germanium (Ge), N–C defect pair (N_Ge–C_Ge), at the measured lattice, charge -2, spin 1/2, about C1 symmetry, nucleus: Ge with 4 Ge at 2.45 to 2.54 Å, 5.61 Å from the atom with the most spin; PBEsol on HSE06 geometries (remark: probably depends on the cell's size; rough, as it's sensitive to the k-mesh; the isotropic part lacks core polarization); isotropic component of the germanium-73 hyperfine tensor: -18.7 MHz; anisotropic ⁷³Ge hyperfine coupling constant b (A∥ = a + 2b): -2.74 MHz